{"formula": "the reaction CH3C(C)CH* → CH3CC* + CH* on Al-terminated γ-TiAl(110)", "xc": "RPBE//rev-vdW-DF2", "remark": "not checked against measurements", "energy change of the surface reaction, each species adsorbed on its own [eV]": -0.18}
{"formula": "the reaction C2H4* → CH2CH* + H* on Ir(111) precovered with 3.9 C per nm²", "case": "1.03 nm² cell", "xc": "harmonic transition-state theory on optB88-vdW//rev-vdW-DF2", "remark": "the same calculation in rev-vdW-DF2 missed its lab check on clean surfaces' barriers; the layer rearranges into a lower form than its reference; the search may have missed a lower arrangement of the layer", "log₁₀(k_−1/s⁻¹), reverse step, per site with θ = 1 for each reacting adsorbate, T = 300 °C": 9.4}
{"formula": "amorphous HfO2 with 6.7 OH per nm²", "case": "surface O atom (bonded to 3 Hf; 3.9 Å below the adsorbate-free surface's top heavy atom) beside intact adsorbed AlMe3, coverage 0.84 per nm²", "xc": "r²SCAN ΔSCF on r²SCAN+rVV10 geometries", "remark": "its lab check passed, but had no case like this; one small patch, and a learned potential made the glass; a bond of the surface opens", "binding energy E_b of the oxygen 1s level with respect to the vacuum level of the surface without adsorbates (calibrated to one measured line) [eV]": 534.28, "O 1s CLS relative to the substrate component [eV]": -0.07, "initial-state contribution to the O 1s core-level shift relative to the substrate peak [eV]": -0.14, "O 1s XPS shift due to final-state effects, measured from the substrate's own peak [eV]": 0.07}
{"formula": "Cu(111) (clean surface)", "case": "Cl atom (bonded to 3 Cu of the surface; one of 2 alike) of reacted SO2Cl2 (split into O2S (on Cu) and 2 × Cl (on Cu)), coverage 1.14 × 10¹⁴ cm⁻²", "xc": "r²SCAN ΔSCF on r²SCAN+rVV10 geometries", "remark": "not checked against measurements; other products may be lower", "Cl 2p3/2 binding energy shift relative to Cl bonded to S in gas-phase SO₂Cl₂ (work function of the adsorbate-free surface added) [eV]": -4.14, "initial-state contribution to the Cl 2p3/2 core-level shift relative to Cl bonded to S in gas-phase SO₂Cl₂, with the work function of the adsorbate-free surface added [eV]": -1.13, "final-state relaxation contribution to the Cl 2p3/2 chemical shift from chlorine bonded to sulfur in the free SO₂Cl₂ molecule, vacuum-referenced by adding the adsorbate-free surface's work function [eV]": -3.01}
{"formula": "otherwise bare Si(001)-2×1 surface with a full top layer of Ge atoms", "case": "reaction As4(g) → As4* (adsorption of a growth species), 2.36 nm² supercell", "xc": "RPBE//r²SCAN+rVV10", "remark": "not checked against measurements", "E_ads (negative for exothermic adsorption) [eV]": -0.20}
{"formula": "ruthenium (0001) bearing a complete H adlayer in the fcc positions", "case": "C atom (in C4HF6; bonded to 2 F and C) of reacted hexafluorobutadiene (turned into C4HF6 (with H from the slab, on Ru)), coverage 0.99 × 10¹⁴ cm⁻²", "xc": "r²SCAN on r²SCAN+rVV10 geometries", "remark": "other products may be lower", "ground-state Bader charge of C [e]": 1.08, "QTAIM charge of C in the presence of the core hole, including the hole's charge [e]": 0.24, "core-hole-induced increase in the adsorbate's Bader electron count (overestimates CT)": 0.65}
{"formula": "bare TiN(100)", "case": "reaction TiCl4 → TiCl3* + Cl* at a full inhibitor layer of acetic acid (bound by AcOH → C2H3O2* + ½ H2; 5.6 per nm²), less one molecule per cell,, 1.78 nm² cell", "xc": "optB88-vdW//r²SCAN+rVV10", "remark": "not checked against measurements", "final-state energy with products adsorbed, relative to reactants at infinite separation [eV]": -1.28}
{"formula": "thin-film Al₀.₆₇Sc₀.₃₃N(0001) capacitor (wurtzite phase, SrO-terminated SrMoO₃(001) electrodes, short-circuited)", "case": "8 cation planes thick, ordered alloy with zigzag chains of the rarer cation, cubic perovskite SrMoO3 strained to fit the film, abrupt single-domain model", "xc": "r²SCAN+rVV10", "remark": "the same calculation in HSE06 missed its lab check; an electrode reconstructed; sensitive to spin; carriers spilled into the film in r2SCAN+rVV10, so barriers and fields reflect a pinned band edge, not the interface", "conduction-band offset from the electrode Fermi level (P away from the interface) [eV]": 1.90, "φ_Bn at the interface where P points from the film into the electrode [eV]": -0.85, "Φ_p (P pointing away from the interface) [eV]": 0.37, "Φ_p (P pointing toward the interface) [eV]": 3.12}
{"formula": "amorphous In-Ga oxide (In:Ga = 1:2)", "case": "O atom (bonded to 2 In and 2 Ga; 3.29 Å from the defect) at an O vacancy holding two H (charge +2; as one H on metal and a hydroxyl; the missing O was bonded to 1 In and 2 Ga; nearest metals Ga at 1.8 Å, In at 2.1 Å, Ga at 2.2 Å, In at 3.3 Å and Ga at 3.6 Å)", "xc": "DFT (r2SCAN)", "remark": "such values missed their lab check; a learned potential made the glass; the structure isn't a minimum in HSE06", "oxygen-17 quadrupolar coupling C_Q [MHz]": -1.66, "EFG asymmetry parameter η": 0.86}
{"formula": "Ga-doped rutile TiO₂ with 2 Ga replacing Ti and 2 interstitial Li per 8 formula units", "case": "minimum-energy configuration among those examined, no residual stress, sp. gr. C2, rutile parent-cell axes (a ≤ b)", "xc": "r²SCAN+rVV10", "remark": "not checked against measurements; functionals give different forms of the rutile cell", "cell length a [Å]": 4.835, "b-axis lattice constant [Å]": 4.890, "c [Å]": 2.886, "volume per formula unit [Å³]": 33.94, "largest cell-angle deviation Δθ_max from 90° [deg]": 5.8}
{"formula": "Si", "sg": "Fd-3m", "case": "B on Si's site at the perfect 60° dislocation, Burgers vector 1/2⟨110⟩, line along ⟨110⟩, glide plane (111), core structure: glide set, with a 5/7 ring and its core atoms paired along the line, one defect per 15.4 Å of line", "xc": "HSE06 on r²SCAN geometries", "remark": "not checked against measurements", "equilibrium charge state q at the dislocation core for E_F = E_VBM + E_g/2 [e]": -1, "equilibrium charge state q in the bulk for E_F = E_VBM + E_g/2 [e]": -1}
{"formula": "C on Si's site near the interface of nitrided SiO2 on 4H-SiC(11-20)", "case": "0.9 Å into the 4H-SiC from interface 2, at a site bonded to 1 C + 2 N + 1 O", "xc": "hybrid DFT (HSE06)", "remark": "one site in one model; one charge is only metastable; this method missed its lab check; includes rebonding", "optical transition level for charge -2 → -1 above E_V of 4H-SiC [eV]": 2.23, "structural relaxation energy after vertical charging, q = -2 to q = -1 [eV]": 1.60, "offset ΔQ of the potential energy minima in the configuration coordinate diagram, -1/-2 [amu^½ Å]": 6.5}
{"formula": "a-InGaZnO₄ at a low density of 5.24 g/cm³", "case": "O atom (bonded to 1 In, 1 Ga and 1 Zn; 3.06 Å from the defect) at an O vacancy holding one H (charge -1; as H on metal; the missing O was bonded to 2 In and 1 Ga; nearest metals Ga at 1.8 Å, In at 2.2 Å, In at 2.5 Å, Ga at 3.2 Å and In at 3.5 Å)", "xc": "DFT (r2SCAN)", "remark": "such values missed their lab check; a learned potential made the glass; metals trap two of the electrons, and in HSE06 such forms are almost never as stable as charge +1; includes a lasting rearrangement of the glass", "oxygen-17 quadrupolar coupling C_Q [MHz]": 5.12, "EFG asymmetry parameter η": 0.12}
{"formula": "Ni_Si at the (112)[11̄0] STGB in C11b MoSi₂", "case": "boundary loaded with 1.22 solute atoms per nm²", "xc": "PBEsol + Landauer transport", "remark": "the same calculation in r2SCAN missed its lab check on pure metals' clean boundaries; may not be converged; sensitive to the cell, as the crystal has few channels", "ΔRA relative to the clean boundary [fΩ m²]": 20.8, "Sharvin-corrected specific resistance [fΩ m²]": 34.5, "electron reflection coefficient R (mean) [%]": 83.3, "Landauer conductance per unit area [×10¹⁵ S/m²]": 0.02414}
{"formula": "gaseous ZrCl(NH2)3⁻", "case": "doublet, anion of: triamidochlorozirconium", "xc": "ωB97X-D3(BJ)", "remark": "the ion is at best metastable", "zero-point vibrational energy [eV]": 1.981}
{"formula": "lone Pb atom on free-standing graphene with a V3 trivacancy", "case": "relaxed adsorption geometry", "xc": "r²SCAN+rVV10", "remark": "this method missed its lab check", "perpendicular distance from the mid-plane of the sheet [Å]": 1.71}
{"formula": "cubic Laves phase HfW₂", "case": "after r2SCAN structural relaxation", "xc": "DFT-PBEsol", "⟨v_F⟩ [×10⁵ m/s]": 6.56}
{"formula": "an adlayer of C6H6 on Mo(321)", "case": "1.11 nm² cell", "xc": "rev-vdW-DF2", "work function at a coverage of 0.9 per nm² [eV]": 3.94, "q_Bader per adsorbate (average, 0.9 nm⁻²) [e]": -1.07, "work function at a coverage of 1.8 per nm² [eV]": 3.62, "q_Bader per adsorbate (average, 1.8 nm⁻²) [e]": -1.06, "work function at a coverage of 2.7 per nm² [eV]": 3.61, "q_Bader per adsorbate (average, 2.7 nm⁻²) [e]": -0.94}
{"formula": "beta-Si₃N₄", "case": "substitutional tantalum impurity at the silicon site", "xc": "DD-RSH-CAM", "remark": "spin-orbit coupling matters here, and is left out; less sure for a partly filled d or f shell; this method missed its lab check", "transition level ε(+/0) measured from the VBM [eV]": 3.66, "donor ionization energy (+/0) [eV]": 3.22, "acceptor ionization energy (0/-) [eV]": 5.01, "transition level ε(0/-) measured down from the CBM [eV]": 1.87, "transition level ε(-/2-) measured from the VBM [eV]": 5.81, "transition level ε(-/2-) measured down from the CBM [eV]": 1.07}
{"formula": "non-crystalline In-Zn oxide of metal composition In:Zn = 1:3", "case": "O atom (bonded to 2 In and 2 Zn; 3.54 Å from the defect) at an O vacancy (charge 0; the missing O was bonded to 2 In and 1 Zn; nearest metals Zn at 1.6 Å, In at 1.9 Å, In at 2.3 Å, Zn at 2.7 Å and Zn at 3.1 Å)", "xc": "LAK on r²SCAN geometries", "remark": "such values missed their lab check; a learned potential made the glass; it may ionize in a larger cell", "oxygen-17 quadrupolar coupling C_Q [MHz]": 3.10}
{"formula": "bare GaN(101̄0)", "case": "reaction SiH2Cl2(g) → SiH2Cl* + Cl* (dissociative adsorption; SiH2Cl goes to the N atom and Cl to the Ga atom) at two bonded surface atoms (bare Ga and bare N), 1.32 nm² supercell", "xc": "r²SCAN+rVV10", "remark": "not checked against measurements", "reaction energy relative to the separated reactants [eV]": -2.99}
{"formula": "low quartz (SiO₂)", "case": "boron-sulfur pair (B(Si)–S(O)), charge -1, C1 symmetry, local vibrational mode: the 2nd highest of 2, in a phonon gap", "xc": "HSE06 at r²SCAN's lattice", "remark": "its lab check passed, but had no case like this; may lie within the host's longitudinal optical band", "harmonic wavenumber ν̃ [1/cm]": 922}
{"formula": "AlHI₂(a) → AlHI(a) + I(a) on RhAl(110)-Al/Rh", "xc": "optB88-vdW//rev-vdW-DF2", "remark": "the same calculation in rev-vdW-DF2 missed its lab check", "TS energy vs. gas-phase reactant [eV]": -2.86}
{"formula": "amorphous In-Ga oxide (In:Ga = 1:1)", "case": "H atom (of a hydroxyl; nearest O at 0.980 and 1.90 Å; its O has In at 2.23 Å (which has 5 O), In at 2.27 Å (6 O), In at 2.43 Å (6 O)) at an O vacancy holding two H (charge +2; as one H on metal and a hydroxyl; the missing O was bonded to 2 In and 1 Ga; nearest metals Ga at 1.9 Å, In at 2.3 Å, In at 2.3 Å, Ga at 3.6 Å and In at 3.7 Å)", "xc": "HSE06 on r²SCAN geometries", "remark": "such values missed their lab check, which had only other elements; a learned potential made the glass", "C_Q (e²qQ/h) of ²H [MHz]": 0.252, "EFG asymmetry parameter η": 0.06}